Computed values

Q: What does hybrid DFT (HSE06) give for ReP4 (space group P-1)?
A: The theoretical bandgap is 0.37 eV.

Task: estimate the hybrid DFT (HSE06) result for CaRe2O8 (space group P-3m1).
Answer: theoretical bandgap 5.44 eV

Q: What does DFT (r2SCAN) give for Er4Pd3Cu (space group Im-3m) (remark: 4f levels left out)?
A: The theoretical bandgap is 0.00 eV.

Q: What does HSE06+D3 give for monoclinic F$_{48}$N$_{16}$S$_{15}$Se (space group No. 8)?
A: The theoretical bandgap is 4.93 eV.